Computed values

At the DFT (r2SCAN) level, Ti6PdGaN2 in Fm-3m shows a number of 3d electrons per titanium atom in filled states of 2.8, a DOS-weighted average of E − E<sub>F</sub> over occupied Ti 3d states of -2.16 eV, a number of 4d electrons per palladium atom in filled states of 9.2, a DOS-weighted average of E − E<sub>F</sub> over occupied Pd 4d states of -3.54 eV, a number of 4s electrons per gallium atom in filled states of 1.2 and a DOS-weighted average of E − E<sub>F</sub> over occupied Ga 4s states of -7.23 eV.

At the r2SCAN+rVV10 level, monoclinic C<sub>4</sub>H<sub>5</sub>LiO<sub>6</sub> in P2<sub>1</sub> shows a number of 1s electrons per hydrogen atom in filled states of 0.5, a H 1s-band center vs. VBM (occupied states) of -6.07 eV, a number of 2p electrons per carbon atom in filled states of 2.2, a C 2p-band center vs. VBM (occupied states) of -5.67 eV, a number of 2p electrons per oxygen atom in filled states of 4.8 and an O 2p-band center vs. VBM (occupied states) of -3.44 eV.

At the DFT (r2SCAN) level, orthorhombic CaBiMgO<sub>4</sub> in Imma shows a number of 6s electrons per bismuth atom in filled states of 1.4, a DOS-weighted average of E − E<sub>F</sub> over occupied Bi 6s states of -9.41 eV, a number of 6p electrons per bismuth atom in filled states of 1.2, a DOS-weighted average of E − E<sub>F</sub> over occupied Bi 6p states of -5.26 eV, a number of 2p electrons per oxygen atom in filled states of 5.2 and a DOS-weighted average of E − E<sub>F</sub> over occupied O 2p states of -3.50 eV.

At the DFT (r2SCAN) level, monoclinic CaAc<sub>2</sub>B<sub>10</sub>O<sub>19</sub> in C2 shows a number of 2p electrons per oxygen atom in filled states of 4.9 and an O 2p-band center vs. VBM (occupied states) of -3.00 eV.

At the DFT (r2SCAN) level, orthorhombic CaMgAg in Cmcm shows a number of 4d electrons per silver atom in filled states of 9.9 and a DOS-weighted average of E − E<sub>F</sub> over occupied Ag 4d states of -5.16 eV.

At the DFT (r2SCAN) level, Bi2MgTiO6 in P21/c shows a number of 2p electrons per oxygen atom in filled states of 5.1 and an O 2p-band center vs. VBM (occupied states) of -2.84 eV.

According to DFT (r2SCAN), tetragonal Ti<sub>2</sub>MnSi<sub>2</sub> in P4/mbm has a number of 3d electrons per titanium atom in filled states of 3.1, a DOS-weighted average of E − E<sub>F</sub> over occupied Ti 3d states of -1.83 eV, a number of 3d electrons per manganese atom in filled states of 5.7, a DOS-weighted average of E − E<sub>F</sub> over occupied Mn 3d states of -2.41 eV, a number of 3p electrons per silicon atom in filled states of 3.1 and a DOS-weighted average of E − E<sub>F</sub> over occupied Si 3p states of -3.58 eV.

According to r2SCAN+rVV10, orthorhombic BaSn<sub>2</sub>O<sub>3</sub> in Pca2<sub>1</sub> has a number of 5p electrons per barium atom in filled states of 5.9, a Ba 5p-band center vs. VBM (occupied states) of -12.50 eV, a number of 5s electrons per tin atom in filled states of 1.4, a Sn 5s-band center vs. VBM (occupied states) of -5.18 eV, a number of 5p electrons per tin atom in filled states of 1.4 and a Sn 5p-band center vs. VBM (occupied states) of -3.56 eV.

According to r2SCAN+rVV10, monoclinic PtAuSe<sub>4</sub> in C2/m has a number of 5d electrons per platinum atom in filled states of 8.5, a DOS-weighted average of E − E<sub>F</sub> over occupied Pt 5d states of -4.36 eV, a number of 5d electrons per gold atom in filled states of 9.3, a DOS-weighted average of E − E<sub>F</sub> over occupied Au 5d states of -4.98 eV, a number of 4p electrons per selenium atom in filled states of 4.3 and a DOS-weighted average of E − E<sub>F</sub> over occupied Se 4p states of -3.95 eV.

At the DFT (r2SCAN) level, cubic SrScMg<sub>4</sub> in F-43m shows a number of 3d electrons per scandium atom in filled states of 1.9 and a DOS-weighted average of E − E<sub>F</sub> over occupied Sc 3d states of -0.73 eV.

At the DFT (r2SCAN) level, LaSn5 in Immm shows a number of 5d electrons per lanthanum atom in filled states of 2.2, a DOS-weighted average of E − E<sub>F</sub> over occupied La 5d states of -2.33 eV, a number of 4f electrons per lanthanum atom in filled states of 0.2, a DOS-weighted average of E − E<sub>F</sub> over occupied La 4f states of -1.03 eV, a number of 5s electrons per tin atom in filled states of 1.5 and a DOS-weighted average of E − E<sub>F</sub> over occupied Sn 5s states of -6.99 eV.

According to DFT (r2SCAN), tetragonal Mg<sub>4</sub>InSn in P4/mmm has a number of 5p electrons per tin atom in filled states of 4.5 and a DOS-weighted average of E − E<sub>F</sub> over occupied Sn 5p states of -2.22 eV.

According to r2SCAN+rVV10, triclinic C<sub>14</sub>H<sub>8</sub>Cl<sub>4</sub>N<sub>2</sub>OS in P-1 has a number of 2p electrons per carbon atom in filled states of 2.6, a C 2p-band center vs. VBM (occupied states) of -5.29 eV, a number of 1s electrons per hydrogen atom in filled states of 0.6, a H 1s-band center vs. VBM (occupied states) of -6.43 eV, a number of 2p electrons per oxygen atom in filled states of 4.6 and an O 2p-band center vs. VBM (occupied states) of -3.88 eV.

According to r2SCAN+rVV10, tetragonal CaBi<sub>2</sub>Cu<sub>2</sub>O<sub>4</sub>Se<sub>2</sub> in I4/mmm has a number of 6s electrons per bismuth atom in filled states of 1.6, a DOS-weighted average of E − E<sub>F</sub> over occupied Bi 6s states of -8.35 eV, a number of 6p electrons per bismuth atom in filled states of 1.5, a DOS-weighted average of E − E<sub>F</sub> over occupied Bi 6p states of -3.28 eV, a number of 3d electrons per copper atom in filled states of 9.6 and a DOS-weighted average of E − E<sub>F</sub> over occupied Cu 3d states of -2.61 eV.

At the DFT (r2SCAN) level, tetragonal NbCoGa<sub>5</sub> in P4/mmm shows a number of 4d electrons per niobium atom in filled states of 4.5, a DOS-weighted average of E − E<sub>F</sub> over occupied Nb 4d states of -3.06 eV, a number of 3d electrons per cobalt atom in filled states of 8.1, a DOS-weighted average of E − E<sub>F</sub> over occupied Co 3d states of -2.15 eV, a number of 4s electrons per gallium atom in filled states of 1.0 and a DOS-weighted average of E − E<sub>F</sub> over occupied Ga 4s states of -7.46 eV.

According to r2SCAN+rVV10, Rb2AcBiSe4 in P2/m has a number of 5f electrons per actinium atom in filled states of 0.5, an Ac 5f-band center vs. VBM (occupied states) of -2.26 eV, a number of 4p electrons per selenium atom in filled states of 4.8 and a Se 4p-band center vs. VBM (occupied states) of -1.10 eV.

At the r2SCAN+rVV10 level, triclinic CdGaCl<sub>4</sub> in P-1 shows a number of 4d electrons per cadmium atom in filled states of 10, a Cd 4d-band center vs. VBM (occupied states) of -7.44 eV, a number of 4s electrons per gallium atom in filled states of 0.9, a Ga 4s-band center vs. VBM (occupied states) of -9.27 eV, a number of 4p electrons per gallium atom in filled states of 1.5 and a number of 3p electrons per chlorine atom in filled states of 5.4.

According to r2SCAN+U, triclinic Cs<sub>2</sub>RbV<sub>3</sub>F<sub>12</sub> in P-1 has a number of 5p electrons per cesium atom in filled states of 6.0, a Cs 5p-band center vs. VBM (occupied states) of -7.49 eV, a number of 4p electrons per rubidium atom in filled states of 6.0, a Rb 4p-band center vs. VBM (occupied states) of -9.59 eV, a number of 3d electrons per vanadium atom in filled states of 2.9 and a V 3d-band center vs. VBM (occupied states) of -2.48 eV.

At the DFT (r2SCAN) level, hexagonal LaRhAl in P-62m shows a number of 3p electrons per aluminum atom in filled states of 2.0 and a DOS-weighted average of E − E<sub>F</sub> over occupied Al 3p states of -2.57 eV.

According to DFT (r2SCAN), hexagonal LaPdAl in P-62m has a number of 3p electrons per aluminum atom in filled states of 2.1 and a DOS-weighted average of E − E<sub>F</sub> over occupied Al 3p states of -2.30 eV.

According to r2SCAN+rVV10, monoclinic TaTeSe in P2<sub>1</sub>/m has a number of 5d electrons per tantalum atom in filled states of 4.0, a DOS-weighted average of E − E<sub>F</sub> over occupied Ta 5d states of -3.23 eV, a number of 5s electrons per tellurium atom in filled states of 1.8, a DOS-weighted average of E − E<sub>F</sub> over occupied Te 5s states of -11.65 eV, a number of 5p electrons per tellurium atom in filled states of 4.2 and a DOS-weighted average of E − E<sub>F</sub> over occupied Te 5p states of -3.28 eV.

At the DFT (r2SCAN) level, monoclinic Sc<sub>2</sub>Zr<sub>3</sub>NbN<sub>6</sub> in C2/m shows a number of 3d electrons per scandium atom in filled states of 1.5, a DOS-weighted average of E − E<sub>F</sub> over occupied Sc 3d states of -4.26 eV, a number of 4d electrons per zirconium atom in filled states of 2.4, a DOS-weighted average of E − E<sub>F</sub> over occupied Zr 4d states of -4.46 eV, a number of 4d electrons per niobium atom in filled states of 3.6 and a DOS-weighted average of E − E<sub>F</sub> over occupied Nb 4d states of -3.52 eV.

At the r2SCAN+rVV10 level, tetragonal BiOBr in P4/nmm shows a number of 6s electrons per bismuth atom in filled states of 1.8, a Bi 6s-band center vs. VBM (occupied states) of -8.53 eV, a number of 6p electrons per bismuth atom in filled states of 1.4, a Bi 6p-band center vs. VBM (occupied states) of -3.48 eV, a number of 2p electrons per oxygen atom in filled states of 5.0 and an O 2p-band center vs. VBM (occupied states) of -2.86 eV.

According to DFT (r2SCAN), Sr10Al4Si6O in Immm has a number of 3p electrons per aluminum atom in filled states of 2.5, a DOS-weighted average of E − E<sub>F</sub> over occupied Al 3p states of -2.52 eV, a number of 3p electrons per silicon atom in filled states of 3.9, a DOS-weighted average of E − E<sub>F</sub> over occupied Si 3p states of -1.29 eV, a number of 2p electrons per oxygen atom in filled states of 5.4 and a DOS-weighted average of E − E<sub>F</sub> over occupied O 2p states of -3.64 eV.

According to DFT (r2SCAN), tetragonal Fe<sub>4</sub>Ni<sub>15</sub>Ge in P4/mmm has a number of 4p electrons per germanium atom in filled states of 3.2 and a DOS-weighted average of E − E<sub>F</sub> over occupied Ge 4p states of -5.03 eV.

At the DFT (r2SCAN) level, Mn2Pt9Ga in P4/mmm shows a number of 3d electrons per manganese atom in filled states of 5.5, a DOS-weighted average of E − E<sub>F</sub> over occupied Mn 3d states of -2.88 eV, a number of 5d electrons per platinum atom in filled states of 9.0, a DOS-weighted average of E − E<sub>F</sub> over occupied Pt 5d states of -3.49 eV, a number of 4s electrons per gallium atom in filled states of 1.3 and a DOS-weighted average of E − E<sub>F</sub> over occupied Ga 4s states of -7.05 eV.

At the DFT (r2SCAN) level, orthorhombic Ti<sub>2</sub>Nb<sub>2</sub>VB<sub>6</sub> in Cmmm shows a number of 2p electrons per boron atom in filled states of 2.6 and a DOS-weighted average of E − E<sub>F</sub> over occupied B 2p states of -4.40 eV.

According to DFT (r2SCAN), tetragonal Ni<sub>15</sub>Cu<sub>4</sub>Zn in P4/mmm has a number of 3d electrons per nickel atom in filled states of 8.9, a DOS-weighted average of E − E<sub>F</sub> over occupied Ni 3d states of -1.92 eV, a number of 3d electrons per copper atom in filled states of 9.7, a DOS-weighted average of E − E<sub>F</sub> over occupied Cu 3d states of -3.11 eV, a number of 3d electrons per zinc atom in filled states of 10 and a DOS-weighted average of E − E<sub>F</sub> over occupied Zn 3d states of -7.34 eV.

According to r2SCAN+U, trigonal GdCu<sub>3</sub>(OH)<sub>6</sub>Cl<sub>3</sub> in P-3m1 has a number of 2p electrons per oxygen atom in filled states of 5.1, an O 2p-band center vs. VBM (occupied states) of -3.74 eV, a number of 1s electrons per hydrogen atom in filled states of 0.3, a H 1s-band center vs. VBM (occupied states) of -5.99 eV, a number of 3p electrons per chlorine atom in filled states of 5.6 and a Cl 3p-band center vs. VBM (occupied states) of -0.99 eV.

At the r2SCAN+rVV10 level, orthorhombic KCuS in Pnma shows a number of 3p electrons per potassium atom in filled states of 6.0, a K 3p-band center vs. VBM (occupied states) of -13.85 eV, a number of 3d electrons per copper atom in filled states of 9.7, a Cu 3d-band center vs. VBM (occupied states) of -1.87 eV, a number of 3p electrons per sulfur atom in filled states of 5.1 and a S 3p-band center vs. VBM (occupied states) of -2.75 eV.

At the DFT (r2SCAN) level, monoclinic Mg<sub>2</sub>Ag<sub>4</sub>Zn<sub>3</sub> in C2/m shows a number of 4d electrons per silver atom in filled states of 9.9, a DOS-weighted average of E − E<sub>F</sub> over occupied Ag 4d states of -5.40 eV, a number of 3d electrons per zinc atom in filled states of 10 and a DOS-weighted average of E − E<sub>F</sub> over occupied Zn 3d states of -7.68 eV.

According to DFT (r2SCAN), tetragonal Sr<sub>2</sub>Au<sub>3</sub>Ga<sub>4</sub>Sb in P-4m2 has a number of 5d electrons per gold atom in filled states of 9.6, a DOS-weighted average of E − E<sub>F</sub> over occupied Au 5d states of -5.07 eV, a number of 4s electrons per gallium atom in filled states of 1.4, a DOS-weighted average of E − E<sub>F</sub> over occupied Ga 4s states of -6.21 eV, a number of 4p electrons per gallium atom in filled states of 2.4 and a DOS-weighted average of E − E<sub>F</sub> over occupied Ga 4p states of -3.12 eV.